r2SCAN+rVV10 gives Ag3GdBr6 (C2, No. 5) an average Bader volume of Ag of 19.7 Å^3, an average Bader volume of Gd of 16.9 Å^3 and an average Bader volume of Br of 33.6 Å^3.

DFT (r2SCAN) gives Ni2La3Si2 (Immm, No. 71) an average Bader volume of La of 24.1 Å^3, an average Bader volume of Ni of 18.4 Å^3 and an average Bader volume of Si of 26.3 Å^3.

r2SCAN+rVV10 predicts that C20H20I2N8 (P-1, No. 2) has an average Bader volume of C of 10.2 Å^3, an average Bader volume of H of 5.9 Å^3, an average Bader volume of N of 15.7 Å^3 and an average Bader volume of I of 41.4 Å^3.

r2SCAN+U predicts that Y2FeRuO7 (Imma) has an average Bader volume of Y of 12.1 Å^3, an average Bader volume of Fe of 7.7 Å^3, an average Bader volume of Ru of 10.0 Å^3 and an average Bader volume of O of 12.6 Å^3.

r2SCAN+U predicts that NiCrAsO6 (P42nm) has an average Bader volume of Ni of 7.6 Å^3, an average Bader volume of Cr of 6.6 Å^3, an average Bader volume of As of 5.9 Å^3 and an average Bader volume of O of 10.6 Å^3.

r2SCAN+U gives RhNiCuF6 (P4_2nm, No. 102) an average Bader volume of Cu of 10.1 Å^3, an average Bader volume of Ni of 9.1 Å^3, an average Bader volume of Rh of 13.1 Å^3 and an average Bader volume of F of 12.3 Å^3.

r2SCAN+rVV10 predicts that CaAc4Se7 (Cm) has an average Bader volume of Ca of 14.2 Å^3, an average Bader volume of Ac of 25.8 Å^3 and an average Bader volume of Se of 37.7 Å^3.

DFT (r2SCAN) predicts that Rh2Ca2Si (C2/c, No. 15) has an average Bader volume of Ca of 14.2 Å^3, an average Bader volume of Rh of 27.2 Å^3 and an average Bader volume of Si of 17.9 Å^3.

r2SCAN+rVV10 predicts that SrTi3Bi4 (Fmmm) has an average Bader volume of Sr of 20.2 Å^3, an average Bader volume of Ti of 13.3 Å^3 and an average Bader volume of Bi of 34.8 Å^3.

DFT (r2SCAN) gives ZnPd2Ca3 (Pnma, No. 62) an average Bader volume of Ca of 15.9 Å^3, an average Bader volume of Pd of 38.5 Å^3 and an average Bader volume of Zn of 22.1 Å^3.

r2SCAN+rVV10 gives GaLa4SeS2 (P2/m, No. 10) an average Bader volume of La of 23.6 Å^3, an average Bader volume of Ga of 34.6 Å^3, an average Bader volume of Se of 32.5 Å^3 and an average Bader volume of S of 29.0 Å^3.

r2SCAN+U predicts that CuCoS2O8 (P2_1/c, No. 14) has an average Bader volume of Cu of 10.1 Å^3, an average Bader volume of Co of 9.2 Å^3, an average Bader volume of S of 3.4 Å^3 and an average Bader volume of O of 13.9 Å^3.

DFT (r2SCAN) predicts that Sr3Au3Al2 (Cmcm) has an average Bader volume of Sr of 20.8 Å^3, an average Bader volume of Au of 38.5 Å^3 and an average Bader volume of Al of 14.3 Å^3.

DFT (r2SCAN) gives monoclinic Li2CO3 an average Bader volume of Li of 3.1 Å^3, an average Bader volume of C of 2.9 Å^3 and an average Bader volume of O of 16.2 Å^3.

r2SCAN+rVV10 predicts that AgLi4I5 (P3m1, No. 156) has an average Bader volume of Li of 4.1 Å^3, an average Bader volume of Ag of 25.1 Å^3 and an average Bader volume of I of 56.2 Å^3.

r2SCAN+rVV10 predicts that C12H22O4Pb (P-1, No. 2) has an average Bader volume of Pb of 23.0 Å^3, an average Bader volume of H of 6.7 Å^3, an average Bader volume of C of 8.0 Å^3 and an average Bader volume of O of 15.8 Å^3.

r2SCAN+rVV10 predicts that RaAsS3 (P2_1/c, No. 14) has an average Bader volume of Ra of 30.9 Å^3, an average Bader volume of As of 15.3 Å^3 and an average Bader volume of S of 31.9 Å^3.

DFT (r2SCAN) predicts that Sr5Pt2 (C2/c) has an average Bader volume of Sr of 27.8 Å^3 and an average Bader volume of Pt of 54.7 Å^3.

DFT (r2SCAN) predicts that MoRhPt4 (C2/m) has an average Bader volume of Mo of 12.3 Å^3, an average Bader volume of Rh of 13.7 Å^3 and an average Bader volume of Pt of 15.9 Å^3.

DFT (r2SCAN) gives PtFe3Nb2 (P6_3/mmc, No. 194) an average Bader volume of Nb of 14.9 Å^3, an average Bader volume of Fe of 12.4 Å^3 and an average Bader volume of Pt of 19.9 Å^3.

DFT (r2SCAN) predicts that Zr12AuAl3 (P4/mmm) has an average Bader volume of Zr of 19.4 Å^3, an average Bader volume of Au of 29.7 Å^3 and an average Bader volume of Al of 24.3 Å^3.

DFT (r2SCAN) gives Tb3Se4 (I-43d, No. 220) an average Bader volume of Tb of 16.9 Å^3 and an average Bader volume of Se of 28.4 Å^3.

r2SCAN+U predicts that CaMnP2O8 (C2/m, No. 12) has an average Bader volume of Ca of 12.5 Å^3, an average Bader volume of Mn of 6.5 Å^3, an average Bader volume of P of 2.8 Å^3 and an average Bader volume of O of 14.2 Å^3.

DFT (r2SCAN) gives In2Au8Cu3 (Cmmm, No. 65) an average Bader volume of Cu of 11.1 Å^3, an average Bader volume of Au of 21.2 Å^3 and an average Bader volume of In of 18.9 Å^3.